First-principles data

At the HISS level, a substitutional Ga impurity at the Sn site (GaSn) in Bi2SnHg [Fm-3m, No. 225] (1 out of 8) shows a density of electronic states g(E) within roughly 0.4 eV on either side of the Fermi level of 0.526 states/eV per atom.
At the N12 level, a neutral N vacancy (VN) (next to 4 Hf and 2 Nb) in NbHfN2 [Pbcm, No. 57] (32-site supercell) shows a density of electronic states g(E) within roughly 0.4 eV on either side of the Fermi level of 0.342 states/eV per atom.
According to PBEsol, GaCuMg4 [C2/c, No. 15] has a density of electronic states g(E) within roughly 0.4 eV on either side of the Fermi level of 0.393 states/eV per atom.
At the PBEsol level, a substitutional Zn impurity at the Ga site (Zn_Ga) (site 2 of 2) in Ga3Fe4V [I4/mmm, No. 139] (1 out of 15) shows a density of electronic states g(E) within roughly 0.4 eV on either side of the Fermi level of 0.926 states/eV per atom, a spin polarisation in the vicinity of the Fermi level of -36.18 %, a total magnetic moment per cell of 6.369 Bohr magnetons and a largest single-site spin moment (m_max) of 0.626 Bohr magnetons.
According to r2SCAN, a substitutional In impurity at the Ga site (InGa) (site 2 of 3) in Ga4AgSr2Ge3 [C222, No. 21] (1 out of 12) has a density of electronic states g(E) within roughly 0.4 eV on either side of the Fermi level of 0.289 states/eV per atom.
According to PBEsol, Co2SrGeP [I4mm, No. 107] has a density of electronic states g(E) within roughly 0.4 eV on either side of the Fermi level of 0.641 states/eV per atom.
At the r2SCAN level, a neutral P vacancy (VP) in AuGeP2 [I-42d, No. 122] (32-site supercell) shows a density of electronic states g(E) within roughly 0.4 eV on either side of the Fermi level of 0.407 states/eV per atom.
At the r²SCAN+D3(BJ)-ATM level, a neutral Se vacancy (VSe) in In2CuS2Se2 [C2, No. 5] (35-site supercell) shows a density of electronic states g(E) within roughly 0.4 eV on either side of the Fermi level of 0.567 states/eV per atom.
According to r2SCAN, a substitutional Hf impurity at the Ca site (HfCa) in Pt4CaSi2 [P42/mnm, No. 136] (1 out of 4) has a density of electronic states g(E) within roughly 0.4 eV on either side of the Fermi level of 0.406 states/eV per atom.
According to vdW-DF3-opt1, Al substituting for Co in La2Co2Si [R-3m] (1 in 14) has a density of electronic states g(E) within roughly 0.4 eV on either side of the Fermi level of 1.026 states/eV per atom.
According to PBEsol, a neutral Sc vacancy in LaScAl2 [Fm-3m] (32-atom cell) has a density of electronic states g(E) within roughly 0.4 eV on either side of the Fermi level of 0.554 states/eV per atom.
According to optB88-vdW, Sn3Nb10Ta2As [Pmmm, No. 47] has a density of electronic states g(E) within roughly 0.4 eV on either side of the Fermi level of 1.016 states/eV per atom.
At the r²SCAN+SOC level, a substitutional As impurity at the Nb site (AsNb) in AuNb3 [Pm-3n, No. 223] (1 out of 24) shows a density of electronic states g(E) within roughly 0.4 eV on either side of the Fermi level of 1.002 states/eV per atom.
At the OFR2 level, Al4GaAg3Ba2 [P-4m2, No. 115] shows a density of electronic states g(E) within roughly 0.4 eV on either side of the Fermi level of 0.555 states/eV per atom.
At the PBEsol level, AuCa2Sr [P4/mmm, No. 123] shows a density of electronic states g(E) within roughly 0.4 eV on either side of the Fermi level of 0.887 states/eV per atom.
At the HSE06+D3(BJ) level, a substitutional Sb impurity at the S site (SbS) (next to 3 Ta) in TaHfS2Te2 [P3m1, No. 156] (1 out of 8) shows a density of electronic states g(E) within roughly 0.4 eV on either side of the Fermi level of 0.341 states/eV per atom.